DFT results

crystal  case  functional  remark  binding energy (positive if bound) relative to interstitial H 2.8 Å into the amorphous SiO2 (Fermi level at the CBM of orthorhombic Hf0.5Zr0.5O2) [eV]
V_O–H pair near the orthorhombic Hf₀.₅Zr₀.₅O₂(100)/amorphous SiO₂ heterointerface  5.7 Å into the a-SiO₂ from interface 1  r²SCAN  one site in one model; not checked against measurements  -0.68